Crystal & Symmetry & Case & Theory & Remark & Result \\
\hline
ZnPt2In & Pmm2 & +1% biaxial strain in the (010) plane, other dimensions held & HSE & - & mean density of states in a window of roughly ±0.2 eV centred on EF 0.228 states/eV per atom; Fermi-surface average of vF 12.58 10⁵ m/s; energy relative to the unstrained structure 3.692 meV/atom; mean in-plane stress (negative in compression) 3.611 GPa \\
AlB₆N₄P₃ & R3m & - & vdW-DF-cx & doubtful: it includes the strain energy of another functional's geometry & formation energy per atom -0.54 eV/atom \\
ordered Mg₀.₅Hg₀.₅Te & P-4m2 & - & SOGGA11-X & - & computed band gap 3.06 eV \\
K2MnCl4Br2 & I4/mmm & - & DFT-LDA & doubtful & direction-averaged hole mass mh (harmonic mean) 1.001 m_e \\
BaCa₂As₂ & P-3m1 & - & GGA-PBEsol & - & computed Eg (direct) 1.409 eV \\
YOs & P6₃/mmc & - & DFT-LDA & - & mean density of states in a window of roughly ±0.2 eV centred on EF 0.384 states/eV per atom; Fermi-surface average of vF 7.266 10⁵ m/s \\
VCrIr3Mn3 & P-6m2 & +2% uniaxial strain along [11-20], other dimensions held & r²SCAN & doubtful: the cells may be in different spin or electronic states, so their differences needn't come from the stated change & mean density of states in a window of roughly ±0.2 eV centred on EF 0.895 states/eV per atom; energy relative to the unstrained structure -230.9 meV/atom; σ (uniaxial, tension positive) -18.09 GPa \\
Hf₃GeO₈ & P-43m & - & DD-RSH-CAM & - & computed band gap 7.14 eV \\
Mo2Al3 & P4/m & - & r²SCAN & - & V/N 15.1 Å³/atom \\
Zr₄PtCu & I422 & - & r2SCAN-L & - & formation energy per atom -0.44 eV/atom \\
Ga₇N₂P₄As & R3m & - & GGA-PBEsol & - & single-crystal elastic constant C44 46.46 GPa; isotropic Poisson ratio (VRH) 0.279; empirically estimated Vickers hardness 7.282 GPa; longitudinal sound speed in the polycrystalline material 5.758 km/s; transverse sound velocity vt of the polycrystalline aggregate 3.188 km/s; ΘD (elastic) 404.5 K \\
Ir₂NiCuAl₄ & Cmmm & - & GGA-PBEsol & - & bulk elastic modulus 194 GPa \\